PbMo6S8 (R-3) by G0W0 from r2SCAN => quasiparticle band narrowing at the Fermi energy (G₀W₀ on top of r²SCAN) 0.00 %, G0W0 occupied bandwidth (r2SCAN starting point) 6.23 eV, Fermi-level renormalisation factor Z from single-shot GW on r²SCAN 0.662
CaNbO<sub>3</sub> (#62) by G0W0 from r2SCAN => quasiparticle band narrowing at the Fermi energy (G₀W₀ on top of r²SCAN) 8 %, G0W0 occupied bandwidth (r2SCAN starting point) 0.94 eV, Fermi-level renormalisation factor Z from single-shot GW on r²SCAN 0.598
Ba2Nb5O9 (P4/mmm) by G0W0 from r2SCAN => quasiparticle band narrowing at the Fermi energy (G₀W₀ on top of r²SCAN) -2 %, G0W0 occupied bandwidth (r2SCAN starting point) 9.07 eV, Fermi-level renormalisation factor Z from single-shot GW on r²SCAN 0.653
In4PbBi3 (I4/mcm) by G0W0 from r2SCAN => quasiparticle band narrowing at the Fermi energy (G₀W₀ on top of r²SCAN) 3 %, G0W0 occupied bandwidth (r2SCAN starting point) 7.27 eV, Fermi-level renormalisation factor Z from single-shot GW on r²SCAN 0.75
tantalum(IV) sulfide (#194) by G0W0 from r2SCAN => quasiparticle band narrowing at the Fermi energy (G₀W₀ on top of r²SCAN) -2 %, G0W0 occupied bandwidth (r2SCAN starting point) 6.61 eV, Fermi-level renormalisation factor Z from single-shot GW on r²SCAN 0.642
ordered HgSe<sub>0.5</sub>S<sub>0.5</sub> (#122) by G0W0 from r2SCAN => quasiparticle band narrowing at the Fermi energy (G₀W₀ on top of r²SCAN) -20 %, G0W0 occupied bandwidth (r2SCAN starting point) 7.71 eV, Fermi-level renormalisation factor Z from single-shot GW on r²SCAN 0.724
BiK<sub>2</sub>Sn (#57) by G0W0 from r2SCAN => quasiparticle band narrowing at the Fermi energy (G₀W₀ on top of r²SCAN) -5 %, G0W0 occupied bandwidth (r2SCAN starting point) 4.04 eV, Fermi-level renormalisation factor Z from single-shot GW on r²SCAN 0.676
CaHgSn (#186) by G0W0 from r2SCAN => quasiparticle band narrowing at the Fermi energy (G₀W₀ on top of r²SCAN) -8 %, G0W0 occupied bandwidth (r2SCAN starting point) 8.91 eV, Fermi-level renormalisation factor Z from single-shot GW on r²SCAN 0.74
Hf<sub>3</sub>NaS<sub>6</sub> (#164) by G0W0 from r2SCAN => quasiparticle band narrowing at the Fermi energy (G₀W₀ on top of r²SCAN) -10 %, G0W0 occupied bandwidth (r2SCAN starting point) 0.48 eV, Fermi-level renormalisation factor Z from single-shot GW on r²SCAN 0.652
Ca<sub>2</sub>Li<sub>2</sub>O<sub>10</sub>Ta<sub>3</sub> (#139) by G0W0 from r2SCAN => quasiparticle band narrowing at the Fermi energy (G₀W₀ on top of r²SCAN) -3 %, G0W0 occupied bandwidth (r2SCAN starting point) 1.14 eV, Fermi-level renormalisation factor Z from single-shot GW on r²SCAN 0.62